Simulation summary

CdPbCs2BrCl5 in Pmmm; r2SCAN meta-GGA; hole conductivity effective mass (directional harmonic mean) 0.281 m_e
Al6GaScN8 in P1; r2SCAN meta-GGA; hole conductivity effective mass (directional harmonic mean) 2.006 m_e
As2SSeCl2 in P21/m; PBE+D3(BJ); hole conductivity effective mass (directional harmonic mean) 1.123 m_e
YSc2N3 in Immm; r2SCAN meta-GGA; hole conductivity effective mass (directional harmonic mean) 0.367 m_e; modulus of rigidity (Hill average) 146.7 GPa; VRH-averaged elastic modulus E 351.5 GPa